Simulation summary

anatase TiO₂ [No. 141], Co at the Ti position (CoTi), charge +2, spin 3/2, about C1 symmetry, nucleus: Ti with 6 O at 1.86 to 2.32 Å, 3.13 Å from the atom with the most spin; DD-PBE0 on HSE06 geometries (remark: hardly checked against measurements for such a metal; a lower, rearranged state exists); isotropic HFCC of titanium-47: 0.97 MHz; dipolar hyperfine constant T for ⁴⁷Ti (A∥ = a_iso + 2T): -0.08 MHz